Co$_3$Ga$_2$Ge$_2$ (cobalt gallium germanide) in Immm, (100) facet, film 5.8 angstroms in thickness by optB88-vdW -> DOS near E$_F$ (about ±0.2 eV) 0.945 states/eV per atom
MgCu2O4 in Imma, neutral O vacancy (next to 3 Cu and 1 Mg), 28-atom cell by PBEsol+DMFT -> maximum dynamically screened moment of a d shell in the paramagnetic state 0.836 Bohr magnetons, largest unscreened (instantaneous) d-shell local moment 1.007 Bohr magnetons
Sr2Ag4SbAs3 in C222, Sn substituting for As (8-fold site), 1 in 9 by HSE -> DOS near E$_F$ (about ±0.4 eV) 0.210 states/eV per atom
Zr$_2$TiPdTe$_8$ (zirconium titanium palladium telluride), neutral tellurium vacancy ($\mathrm{V_{Te}}$) (site 6 of 8) in a sheet, 36 atoms/cell by r²SCAN+D3(BJ) -> E$_{vac}$ − E$_F$ 4.73 eV
V-Pd compound VPd in P4/mmm, (110) facet, film 9.4 angstroms in thickness by DFT-LDA (remark: doubtful: it includes the strain energy of another functional's geometry) -> E$_{surf}$ 2.68 J m⁻²
SnPbGe$_{10}$S$_2$Se$_{10}$ in Cm by GGA-PBEsol (remark: doubtful: it relaxed to a cell whose proportions differ from the given one's by over 8%) -> SnGe$_5$SSe$_5$–PbGe$_5$SSe$_5$ mixing energy (Pm endmembers as reference) 0.434 meV/atom
CdGa$_6$N$_2$P$_5$ in C2, middle impurity pair by r²SCAN (remark: doubtful: the reference from which the result counts may be unsound) -> pairwise interaction energy ΔE$_{int}$ (positive = repulsive) -0.181 eV
Hf$_2$TiVO$_8$ (hafnium titanium vanadium oxide) in Pmmm, erbium replacing hafnium ($\mathrm{Er_{Hf}}$) (site 1 of 2), 1 in every 6 substituted by GGA-PBEsol -> DOS near E$_F$ (about ±0.4 eV) 0.273 states/eV per atom, spin polarisation near the Fermi level 35.89 %, cell spin magnetic moment 4.99 Bohr magnetons, max. atomic spin moment m$_s$ 2.858 Bohr magnetons
AuCoS$_2$ (gold cobalt sulfide) in R$\bar{3}$m, (10$\bar{1}$0) facet, film 3.8 angstroms in thickness by GGA-PBEsol -> E$_{vac}$ − E$_F$ 5.48 eV
Mg$_2$Zn$_4$Se$_5$Te in Cm by DFT-LDA (remark: doubtful: it includes the strain energy of another functional's geometry) -> E$_f$ -0.72 eV/atom
TiGeN2O in Cc by GGA-PBEsol (remark: without LO-TO splitting) -> top zone-centre optical mode 875 cm^-1
Ti-In compound Ti$_2$In in I4/mmm by HISS -> atomic volume 18.0 Å^3/atom
Sc$_3$P (scandium phosphide) in Pnma, (010) facet, film 12.4 angstroms in thickness by GGA-PBEsol -> calculated electronic band gap 0.00 eV
Nb-Co-Al compound NbCo$_2$Al$_3$ in P4/mmm, zinc replacing aluminum ($\mathrm{Zn_{Al}}$) (8-fold site), 1 in every 12 substituted by TM -> DOS near E$_F$ (about ±0.4 eV) 0.488 states/eV per atom
NiTi$_2$O$_5$ (nickel titanium oxide) in Cmcm by r²SCAN -> magnetization M 0.25 μB/atom
CsRbInBiI$_6$ in R3 by HSE -> harmonic mean of the directional hole effective masses 0.159 m0
TiVO$_4$ (titanium vanadium oxide) in P2$_1$/m by HSE (remark: doubtful) -> calculated maximum gap around the Fermi energy 2.732 eV
NbNi$_2$Te$_2$Se in P$\bar{1}$, neutral nickel on the selenium site ($\mathrm{Ni_{Se}}$), 36-atom cell, chemical potentials of the pure elements by PET-OMat-S (machine-learned potential) (remark: doubtful: it includes the strain energy of another functional's geometry) -> defect formation enthalpy ΔH$_f$ 2.72 eV
Cs$_4$CuAg$_3$O$_4$ (cesium copper silver oxide) in Fmm2 by r²SCAN+D3(BJ) -> CsAgO–CsCuO mixing energy (I4/mmm endmembers as reference) -0.371 meV/atom
silver aluminum telluride (AgAlTe$_2$) in I$\bar{4}$2d, titanium replacing aluminum ($\mathrm{Ti_{Al}}$), 10% Ti-doped by PBEsol+DMFT -> maximum dynamically screened moment of a d shell in the paramagnetic state 1.111 Bohr magnetons, largest unscreened (instantaneous) d-shell local moment 1.650 Bohr magnetons
Hf2GaAl3 in R-3m, Mn substituting for Hf, 1 in 8 by DFT-LDA -> DOS near E$_F$ (about ±0.4 eV) 0.402 states/eV per atom, spin polarisation near the Fermi level -2.56 %, cell spin magnetic moment 2.68 Bohr magnetons, max. atomic spin moment m$_s$ 2.942 Bohr magnetons
Pt$_3$Pd$_3$Ge$_2$Si in P3, neutral platinum vacancy ($\mathrm{V_{Pt}}$), 27 atoms/cell by r²SCAN -> DOS near E$_F$ (about ±0.4 eV) 0.226 states/eV per atom
B2 PdIn, vanadium replacing indium, 1 in every 16 substituted by GGA-PBEsol -> DOS near E$_F$ (about ±0.4 eV) 0.459 states/eV per atom, spin polarisation near the Fermi level 16.97 %, max. atomic spin moment m$_s$ 2.279 Bohr magnetons
lithium orthoniobate (Li$_3$NbO$_4$) in I4/mmm by HISS+SOC -> calculated minimum direct energy gap 3.512 eV
Fe-Ni-Pt compound Fe$_2$NiPt in P4/mmm by MACE-MPA-0 (machine-learned potential) -> atomic volume 12.8 Å^3/atom
La-Ag-Zn compound LaAg$_4$Zn in F$\bar{4}$3m, nickel replacing silver ($\mathrm{Ni_{Ag}}$), 1 in every 16 substituted by r²SCAN+rVV10 -> substitutional energy 0.33 eV
WRu$_3$Ge$_4$ (tungsten ruthenium germanide) in R3, neutral germanium on the tungsten site ($\mathrm{Ge_{W}}$), 32-atom cell, chemical potentials of the pure elements by HSE (remark: doubtful: it includes the strain energy of another functional's geometry) -> defect formation enthalpy ΔH$_f$ 1.03 eV
Zr-Pt-Cu-Al compound Zr$_3$PtCu$_2$Al$_3$ in P$\bar{6}$2m, (10$\bar{1}$0) facet, film 17.0 angstroms in thickness by r²SCAN+SOC -> calculated electronic band gap 0.00 eV
Ag5Al in Cmmm, (010) surface, 18.1 Å film by GGA-PBEsol (remark: doubtful) -> DOS near E$_F$ (about ±0.2 eV) 0.312 states/eV per atom
La-Ru-Sn compound LaRuSn, film, in (001) orientation,, film thickness ~10 Å, plane indexed on the ordered lattice, Ce replacing the outermost La atoms by GGA-PBEsol -> E$_{vac}$ − E$_F$ 2.95 eV
Pt-Zn compound Pt$_5$Zn$_6$ in Immm, neutral oxygen interstitial defect ($\mathrm{O_{i}}$), supercell of 33 atoms, under zinc-rich conditions by MACE-MPA-0 (machine-learned potential) -> defect formation enthalpy ΔH$_f$ -0.39 eV
(100)-oriented ordered Mg$_{0.2}$Zn$_{0.8}$Se$_{0.8}$Te$_{0.2}$ surface in Imm2, film 8.2 angstroms in thickness by HSE -> EA 3.41 eV